Calculations on a free-standing (100) film of 6 cation layers cut from polar orthorhombic (Pca21) ZrO2 (polar axis c, 1×2 cell, bare, doped with 1 Ce for Zr per 51 Å² cell, dopants in the middle layers) with r2SCAN on r2SCAN+rVV10 geometries (remark: not checked against measurements; the doped film is only metastable) yield a doping energy per Ce atom, fluorite CeO2 source and m-ZrO2 sink of 0.585 eV per Ce and an absolute value of the change in the vacuum potential jump on dopant incorporation of 0.05 eV.